Computed values

PBEsol on HSE06 geometries run on cubic Y2O3 (space group Ia-3), Ge on Y's site next to Si on Y's site, charge +1, spin 1/2, on the Y site with 6 O at a mean 2.28 Å and the Y site with 6 O at a mean 2.28 Å, about C1 symmetry, nucleus: Y with 6 O at 2.25 to 2.37 Å, 3.79 Å from the atom with the most spin (remark: this charge is never the stable one; the isotropic part lacks core polarization) finished: isotropic HFCC of ⁸⁹Y = -8.79 MHz, ⁸⁹Y uniaxial hyperfine constant (A∥ − a_iso)/2 = -0.90 MHz